Simulation summary

A (11-20)-oriented surface of AlB2-type B<sub>2</sub>Y (P6/mmm) (film 6.5 angstroms in thickness) was studied in DFT-PBEsol, where its density of electronic states g(E) within roughly 0.2 eV on either side of the Fermi level equals 0.612 states/eV per atom.
A (1 1 0)-oriented surface of AlCoRhTi (P4mm) (film 8.5 angstroms in thickness) was studied in DFT-r2SCAN (remark: doubtful), where its density of electronic states g(E) within roughly 0.2 eV on either side of the Fermi level equals 0.308 states/eV per atom.
The (11-20) surface of Fe2Ni2AsP (R-3m) (3.7 Å film) was studied in DFT-PBEsol, where its density of electronic states g(E) within roughly 0.2 eV on either side of the Fermi level equals 0.625 states/eV per atom, its electron spin polarization in an energy window around E<sub>F</sub> equals -29.85 % and its largest single-site spin moment (m<sub>max</sub>) equals 2.093 Bohr magnetons.
Al<sub>4</sub>Pt (I4/m) was studied in DFT-PBE, where its density of electronic states g(E) within roughly 0.2 eV on either side of the Fermi level equals 0.378 states/eV per atom.
Within DFT-PBE, the (100) surface of Be3Ni (I4/mmm) (4.7 Å film) is found to have a density of electronic states g(E) within roughly 0.2 eV on either side of the Fermi level of 0.394 states/eV per atom.
The (111) surface of Cu3Pt (Pm-3m) (4.2 Å film) was studied in WC (remark: doubtful), where its density of electronic states g(E) within roughly 0.2 eV on either side of the Fermi level equals 0.474 states/eV per atom.
MnP-type GeNi was studied in DFT-PBE, where its density of electronic states g(E) within roughly 0.2 eV on either side of the Fermi level equals 0.300 states/eV per atom.
Within DFT-PBEsol, GeSiSn (C2/m) is found to have a density of electronic states g(E) within roughly 0.2 eV on either side of the Fermi level of 0.087 states/eV per atom.
rock-salt EuO was studied in DFT-PBEsol (remark: doubtful), where its density of electronic states g(E) within roughly 0.2 eV on either side of the Fermi level equals 0.764 states/eV per atom and its electron spin polarization in an energy window around E<sub>F</sub> equals 82.38 %.
An isolated sheet of Te<sub>2</sub>Zr (P-3m1) (thickness of 3 layers) was studied in DFT (LDA), where its density of electronic states g(E) within roughly 0.2 eV on either side of the Fermi level equals 0.335 states/eV per atom.
A (1 0 0)-oriented surface of GeSiW (Cmcm) (film 9.2 angstroms in thickness) was studied in DFT-PBEsol (remark: doubtful), where its density of electronic states g(E) within roughly 0.2 eV on either side of the Fermi level equals 0.499 states/eV per atom.
Within DFT (LDA), a (0 1 0)-oriented surface of GeNi<sub>2</sub>Si (Pmc2<sub>1</sub>) (film 17.0 angstroms in thickness) is found to have a density of electronic states g(E) within roughly 0.2 eV on either side of the Fermi level of 0.427 states/eV per atom.